| crystal | symmetry | method | quadrupole coupling size (Sr) [MHz] | highest NQR line (Sr) [MHz] | field gradient Vzz (Ca) [×10²¹ V/m²] | field gradient's asymmetry (Ca) | quadrupole coupling size (Ca) [MHz] | highest NQR line (Ca) [MHz] |
|---|---|---|---|---|---|---|---|---|
| PtCaSrBa2 | P4/mmm | r2SCAN meta-GGA | 56.5 | 9.42 | -0.04 | 0.00 | 0.044 | 0.009 |